DFT results

We ran r²SCAN+rVV10//rev-vdW-DF2 on atomic aluminum overlayer on the rhodium (100) surface (lateral cell area: 1.16 nm²) (remark: not checked against measurements) and found that its average formation energy per adsorbate at a coverage of 0.9 nm⁻², relative to bulk Al is -1.82 eV, its average formation energy per adsorbate at a coverage of 3.4 nm⁻², relative to bulk Al is -1.84 eV, its average formation energy per adsorbate at a coverage of 5.2 nm⁻², relative to bulk Al is -1.82 eV, its average formation energy per adsorbate at a coverage of 6.9 nm⁻², relative to bulk Al is -1.82 eV, its average formation energy per adsorbate at a coverage of 8.6 nm⁻², relative to bulk Al is -1.78 eV and its average formation energy per adsorbate at a coverage of 10.3 nm⁻², relative to bulk Al is -1.73 eV.

We ran rev-vdW-DF2 on an adlayer of Me-amd on Co/Si-terminated CoSi2(110) (1.62 nm² cell, Me-amd: N,N'-dimethylacetamidinate) (remark: not checked against measurements; a forced packing, past saturation) and found that its mean formation energy per adsorbate at 4.3 per nm², referenced to CH4(g), NH3(g) and H2(g) is 3.92 eV and its mean formation energy per adsorbate at 4.9 per nm², referenced to CH4(g), NH3(g) and H2(g) is 4.52 eV.

We ran rev-vdW-DF2 on D0₂₃-ZrAl3(110) (Al-terminated) with an adlayer of C atoms (lateral cell area: 1.47 nm²) (remark: not checked against measurements; the surface itself rearranges; at best metastable in rev-vdW-DF2) and found that its E_f per adsorbate at 10.2 nm⁻² (average, referenced to CH4(g) and H2(g)) is 1.79 eV.

When RuAl(110) with a mixed Al/Ru surface termination, covered by an acac adlayer (1.77 nm² cell, acac: acetylacetonate) is calculated with RPBE//rev-vdW-DF2 (remark: not checked against measurements; a forced packing, past saturation), the mean formation energy per adsorbate at 3.9 per nm², referenced to CH4(g), H2O(g) and H2(g) is 7.45 eV.